Computed values

r²SCAN+D3(BJ) run on Cd3Zn2Se2Te3 [R3m] finished: average electron effective mass = 0.10 m_0
r²SCAN+D3(BJ)-ATM+SOC run on Hg3As2Br2 [P-1] finished: average electron effective mass = 0.34 m_0